First-principles data

compound; space group; method; conduction-band effective mass [m0]
Sr2GaAsSe5; Cmc21, no. 36; r2SCAN+rVV10; 0.41
BaLu2CuO5 (Lu211); Pnma, no. 62; DFT-r2SCAN; 12.00
Ba3Ga2SnO8; P-3m1; DFT-r2SCAN; 0.39
Ca6Co3RhO12; P-1; r2SCAN+U; 4.70
Sr3IrO6; P21/c; DFT-r2SCAN; 1.40
ZrS2 (zirconium(IV) sulfide); P63/mmc, no. 194; r2SCAN+rVV10; 0.59
C9H10Br2N2O3; P-1, no. 2; r2SCAN+rVV10; 12.00
LiBi2MnO6; R3, no. 146; r2SCAN+U; 7.20
C13H15ClMoO3; P-1, no. 2; r2SCAN+rVV10; 22.00
CsKPtP2; Cmcm, no. 63; r2SCAN+rVV10; 0.98
AgGa(SeO4)2; C2/m, no. 12; DFT-r2SCAN; 0.43
Tb2Sn2O7 (terbium stannate); Fd-3m, no. 227; DFT-r2SCAN; 0.36